HSE06 run on N replacing O near the interface of an amorphous HfO2 layer on amorphous InGaZn4O7, 5.5 Å into the amorphous HfO2 from interface 2, at a site bonded to 4 Hf (remark: one site in one model; one charge is only metastable; includes a wider rearrangement of the stack; not converged with the cell's size; this method missed its lab check; includes rebonding) finished: vertical defect level above the valence band edge of amorphous InGaZn4O7, charge state +3 to +4 = 0.16 eV, structural relaxation energy after vertical charging, q = +3 to q = +4 = 2.43 eV, mass-weighted distortion ΔQ (+4/+3) = 33.0 amu^½ Å